## monoclinic CsHgGaSe3 (C2/c, monoclinic)
r²SCAN results
shear modulus: 12 GPa
Young's modulus: 32 GPa

## monoclinic Gd5Ru2O12 (C2/m, monoclinic)
r²SCAN results
shear modulus: 69 GPa
Young's modulus: 182 GPa

## monoclinic Lu2MgTiO6 (P2_1/c, monoclinic)
r²SCAN results
shear modulus: 99 GPa
Young's modulus: 251 GPa

## ZnB2S4 (I-4)
r2SCAN+rVV10 results
shear modulus: 55 GPa
Young's modulus: 138 GPa